Calculated properties

alpha-cristobalite SiO2 (101) surface carrying 4.9 × 10¹⁴ single silanols/cm², band of the symmetric C-H stretch of CH3 bonded to Al (2 modes per cell) at the reacting site after the step Hf-O-H* + AlMe3 → Hf-O-AlMe2* + CH4 (earlier: HfCl4 binds at O-H and loses Cl as HCl, then H2O replaces the grafted group's Cl with OH, releasing HCl (three times)), computational cell 1.6 nm² in area
functional: GGA-PBEsol
remark: not checked against measurements; the product may have lower forms
integrated IR absorption intensity per cell, polarised along the surface normal: 9.3 km/mol

dimerized Ge(100) slab (2×1 reconstruction, one terminal H per dimer atom), band of the rock of CH3 bonded to C (mixed with the skeletal bend at N bonded to two C and Hf; skeletal bend at Hf bonded to Ge and three N; the 3rd highest in wavenumber of 3 such; 2 modes per cell) at the reacting site after the step Ge-H* + Hf(NEtMe)4 → Ge-Hf(NEtMe)3* + HNEtMe, computational cell 1.3 nm² in area
functional: GGA-PBEsol
remark: not checked against measurements; the product may have lower forms
integrated IR absorption intensity per cell, polarised along the surface normal: 1.3 km/mol

hydroxylated m-ZrO2(001) surface at a bridging OH coverage of 7.5 nm⁻², band of the O-H stretch of OH bonded to Hf and two Zr (one mode per cell) at the reacting site after the step O-H* + HfCl4 → O-HfCl3* + HCl, computational cell 1.1 nm² in area
functional: r2SCAN+rVV10
remark: not checked against measurements; the product may have lower forms
integrated IR absorption intensity per cell, polarised along the surface normal: 1.4 km/mol

diamond(111), with one H on each top C atom, band of the C-H stretch of CH bonded to three C (the lower in wavenumber of 2 such; one mode per cell) at the reacting site after the step C-H* + Hf(NMe2)4 → C-Hf(NMe2)3* + HNMe2, 0.9 nm² cell
functional: r2SCAN+rVV10
remark: not checked against measurements; the product may have lower forms
integrated IR absorption intensity per cell, polarised along the surface normal: 23 km/mol

hydroxylated hexagonal La2O3(0001), with 10.0 OH per nm², band of the Mo-O stretch of O bonded to three La and Mo (mixed with the symmetric La-O stretch of O bonded to three La and Mo; one mode per cell) at the reacting site after the step O-H* + MoO2Cl2 → O-MoO2Cl* + HCl, 1.2 nm² cell
functional: r2SCAN+rVV10
remark: not checked against measurements; one of several forms of this termination; the product may have lower forms
integrated IR absorption intensity per cell, polarised along the surface normal: 87 km/mol

amorphous Si3N4 with 4.3 NH2 and 4.3 NH per nm², band of the bend of NH bonded to Hf and Si (mixed with the Si-N stretch of NH bonded to Hf and Si; Hf-N stretch of NH bonded to Hf and Si; one mode per cell) at the reacting site after the step N-H* + HfCl4 → N-HfCl3* + HCl, 1.2 nm² cell
functional: GGA-PBEsol
remark: not checked against measurements; one small patch, and a learned potential made the glass; the product may have lower forms
integrated IR absorption intensity per cell, polarised along the surface normal: 180 km/mol

bare amorphous InGaZnO4, band of the symmetric C-H stretch of CH3 bonded to Al (one mode per cell) at the reacting site after the step AlMe2* → AlMe* + Me* (earlier: AlMe3 monomer dissociates at its bond to Me), 1.2 nm² cell
functional: GGA-PBEsol
remark: not checked against measurements; one small patch, and a learned potential made the glass; the product may have lower forms
integrated IR absorption intensity per cell, polarised along the surface normal: 0.5 km/mol

bare ruthenium (0001) substrate, band of the torsion of CH3 bonded to three Ru (mixed with the rock of CH3 bonded to three Ru; one mode per cell) at the reacting site after the step InMe3 → InMe2* + Me*, computational cell 1.0 nm² in area
functional: rev-vdW-DF2
remark: not checked against measurements; the product may have lower forms
integrated IR absorption intensity per cell, polarised along the surface normal: 0.0 km/mol